Computed values

the transition state of the gas-phase oxidative addition CoCp(CO) + CH3CH2I → Co(C2H5)CpI(CO) (triplet path) was studied in ωB97X-D3(BJ), where its magnitude of the imaginary frequency equals 354 cm-1, its Co-H distance (additional bond between the two reactants) equals 1.79 Å, its Co-H Mayer bond order (additional bond between the two reactants) equals 0.23, its total Hirshfeld charge on the first reactant's atoms equals -0.03 e and its net spin population on the first reactant's atoms equals 2.08.